DFT results

crystal	symmetry	case	functional	result
RhCuPt3	I4mm	-	LAK	near-Fermi-level density of states (DOS, window half-width ≈ 0.2 eV) 0.655 states/eV per atom
CoFe6	R-3m	at 4.5 GPa	PBEsol	near-Fermi-level density of states (DOS, window half-width ≈ 0.2 eV) 0.862 states/eV per atom; degree of spin polarisation around EF 34.20 %; largest local magnetic moment (spin contribution) 2.401 μ_B; E_MCA (positive: easy axis, negative: easy plane) 0.004 meV/atom; volumetric magnetocrystalline anisotropy Kmc (positive for easy axis, negative for easy plane) 0.062 MJ/m³; orbital moment of the most magnetic element 0.045 μ_B
AlGaPt2Sr	I-4m2	-	OFR2	near-Fermi-level density of states (DOS, window half-width ≈ 0.2 eV) 0.463 states/eV per atom
Ir2NiSn	P4/mmm	-	AM05	near-Fermi-level density of states (DOS, window half-width ≈ 0.2 eV) 0.864 states/eV per atom; mean carrier speed at the Fermi energy 3.184 10⁵ m/s